DFT results

Task: estimate the harmonic transition-state theory on rev-vdW-DF2 result for SiCl2* → SiCl* + Cl* on C-precovered, Si-terminated Mo3Si(110) (8.9 C/nm²) (1.35 nm² surface supercell) (remark: this method missed its lab check on clean surfaces' barriers; the surface itself rearranges; an adsorbed state may be short-lived; the saddle has no imaginary mode on a rigid slab; may include a further rebuilding of the surface).
Answer: log10 kf(200 °C) in s⁻¹ 7.5, log10 kf(300 °C) in s⁻¹ 8.5 and log10 kf(400 °C) in s⁻¹ 9.2

Task: estimate the LAK on r2SCAN geometries result for an O atom (bonded to 3 In and 1 Ga; 3.07 Å from the defect) at an O vacancy (charge +2; the missing O was bonded to 3 In and 1 Ga; nearest metals In at 2.0 Å, In at 2.1 Å, Ga at 2.3 Å, In at 2.5 Å and Ga at 3.3 Å) in amorphous ternary oxide containing indium and gallium in a mole ratio of 1 to 1 (remark: such values missed their lab check; a learned potential made the glass).
Answer: nuclear quadrupole coupling constant C_Q of ¹⁷O -2.61 MHz

Q: What does DFT (PBEsol) give for cubic NbN [Fm-3m] (compressed along the [100] axis, cell otherwise free to relax) (remark: in r2SCAN the structure is unstable, or nearly so, even before it's strained)?
A: The σ_true (compression positive) at compressive strain ε = 12% is 155.5 GPa, the σ_true (compression positive) at compressive strain ε = 14% is 198.2 GPa, the σ_true (compression positive) at compressive strain ε = 16% is 251.7 GPa, the σ_true (compression positive) at compressive strain ε = 18% is 307.7 GPa, the σ_true (compression positive) at compressive strain ε = 20% is 364.6 GPa and the σ_true (compression positive) at compressive strain ε = 22% is 422.9 GPa.

Task: estimate the HSE06 (relaxed in HSE06) + transition-state theory with r2SCAN prefactors result for an O vacancy holding one H in amorphous In-Sn-Zn oxide (In:Sn:Zn = 4:1:1) (mean over sites) (remark: a learned potential made the glass; not checked against measurements; in r2SCAN it would probably ionise first at some sites).
Answer: common logarithm of the jump frequency in s⁻¹ for the lowest-barrier H migration step among metal cations, charge state +1, at 100 °C -6.9, common logarithm of the jump frequency in s⁻¹ for the lowest-barrier H migration step among metal cations, charge state +1, at 250 °C -1.2 and common logarithm of the jump frequency in s⁻¹ for the lowest-barrier H migration step among metal cations, charge state +1, at 400 °C 2.0